First-principles data

compound & symmetry & theory & states at the Fermi level [per eV per atom] \\
\hline
Sc$_{5}$PdAl$_{4}$ & No. 123 & r²SCAN & 0.38 \\
Ca$_{2}$Mg$_{3}$Au$_{2}$ & No. 12 & r²SCAN & 0.43 \\
Y6Pt2C & P21/c & r²SCAN & 0.92 \\
TiPdPt$_{6}$ & No. 123 & r²SCAN & 0.90 \\
ZrFeCoP2 & I-4m2 & r²SCAN & 0.48 \\
GdFeSb$_{3}$ & No. 57 & r²SCAN & 0.37 \\
Sn$_{2}$TeSe$_{3}$ & No. 31 & r2SCAN+rVV10 & 0.028 \\
V$_{2}$CoPt$_{2}$ & No. 12 & r²SCAN & 0.68 \\
TbZnSn & P63/mmc & r²SCAN & 0.15 \\
Zr5TiN6 & C2/m & r²SCAN & 0.36 \\
Sr$_{2}$Mg$_{3}$Cd & No. 166 & r²SCAN & 0.73 \\
Sc$_{5}$IrCu$_{4}$ & No. 123 & r²SCAN & 0.60 \\